| crystal | system | method | remark | C 1s core ionization energy (relative to the vacuum level of the surface with no adsorbate, calibrated using one experimental peak) [eV] |
|---|---|---|---|---|
| α-cristobalite SiO2(101) with OSiMe3 and OH coverages of 2.4 and 2.4 nm⁻² | C atom (in a molecule with no bond to the surface; bonded to 3 H and C) of intact adsorbed acetic acid, at a coverage of 0.61/nm² | r²SCAN ΔSCF on r²SCAN+rVV10 geometries | its lab check passed, but had no case like this; one of several forms of this termination; at best metastable, as a reacted form is lower | 290.59 |